Q: What does r2SCAN give for GaKH3BP2O10 in C2/c?
A: The quadrupole coupling size (Ga) is 12.8 MHz, the highest NQR line (Ga) is 6.54 MHz, the field gradient Vzz (B) is -0.196 ×10²¹ V/m², the field gradient's asymmetry (B) is 0.45, the quadrupole coupling size (B) is 0.192 MHz and the highest NQR line (B) is 0.099 MHz.